First-principles data

Calculations on an isolated Nb adatom on H-passivated Si(111) with one H per top-layer Si atom (surface reactions not excluded) with r²SCAN+rVV10 (remark: this method missed its lab check; it reacts with the surface, and a lower structure may well be missing) yield an energy released on adsorbing a free atom from vacuum (positive if exothermic) of 3.39 eV.

Calculations on an isolated Mn adatom on the clean, Ti-terminated TiN(111) surface (not reacted with the substrate) with RPBE (remark: the same calculation in r2SCAN+rVV10 missed its lab check; the program warned about an electronic state; the slab's magnetism may be an artefact) yield an energy released on adsorbing a free atom from vacuum (positive if exothermic) of 2.72 eV.

Calculations on a single Rh adatom on α-cristobalite SiO2(101) with 4.9 F per nm² (not reacted with the substrate) with HSE06+D3(BJ)//r²SCAN+rVV10 (remark: the same calculation in r2SCAN+rVV10 missed its lab check; an atom lies within the surface) yield an energy released on adsorbing a free atom from vacuum (positive if exothermic) of 0.54 eV.

With DFT (PBEsol), we obtain for an isolated Zn atom adsorbed on the clean α-Al2O3(0001) surface (not reacted with the substrate) (remark: the same calculation in r2SCAN+rVV10 missed its lab check) an energy released on adsorbing a free atom from vacuum (positive if exothermic) of 0.29 eV.